{"formula": "trigonal NiTa8C4S8", "sg": "P-3m1", "case": "wavelength: 555, thickness: 200", "xc": "r2SCAN", "CIELAB b*": -8, "CIE 1976 a,b chroma": 8, "solar absorptance of a flat surface [%]": 52, "visible light transmittance of a film 200 nm thick [%]": 1, "energy width of the hyperbolic regime [eV]": 0.79, "ΔR between polarizations at 555 nm [points]": 17}
{"formula": "Nb2InB", "sg": "P63/mmc", "case": "wavelength: 633, thickness: 10", "xc": "r2SCAN", "CIELAB b*": -2, "CIE 1976 a,b chroma": 3, "solar absorptance of a flat surface [%]": 49, "visible light transmittance of a film 10 nm thick [%]": 26, "energy width of the hyperbolic regime [eV]": 0.00, "ΔR between polarizations at 633 nm [points]": 8}
{"formula": "NbCo2B", "sg": "P21/c", "case": "wavelength: 920, thickness: 10", "xc": "PBEsol", "CIELAB b*": -1, "CIE 1976 a,b chroma": 1, "solar absorptance of a flat surface [%]": 41, "visible light transmittance of a film 10 nm thick [%]": 15, "energy width of the hyperbolic regime [eV]": 0.00, "ΔR between polarizations at 920 nm [points]": 6}
{"formula": "CrB-type VB", "sg": "Cmcm", "case": "wavelength: 633, thickness: 10", "xc": "r2SCAN", "CIELAB b*": 1, "CIE 1976 a,b chroma": 5, "solar absorptance of a flat surface [%]": 43, "visible light transmittance of a film 10 nm thick [%]": 26, "energy width of the hyperbolic regime [eV]": 0.00, "ΔR between polarizations at 633 nm [points]": 6}
{"formula": "hexagonal GaTi3N2", "sg": "P6_3/mmc", "case": "wavelength: 633, thickness: 10", "xc": "r2SCAN", "CIELAB b*": 2, "CIE 1976 a,b chroma": 4, "solar absorptance of a flat surface [%]": 39, "visible light transmittance of a film 10 nm thick [%]": 23, "energy width of the hyperbolic regime [eV]": 0.00, "ΔR between polarizations at 633 nm [points]": 0}
{"formula": "tetragonal Co2ZnSi", "sg": "P4/mmm", "case": "wavelength: 555, thickness: 200", "xc": "PBEsol", "CIELAB b*": 3, "CIE 1976 a,b chroma": 3, "solar absorptance of a flat surface [%]": 44, "visible light transmittance of a film 200 nm thick [%]": 0.00, "energy width of the hyperbolic regime [eV]": 0.00, "ΔR between polarizations at 555 nm [points]": 4}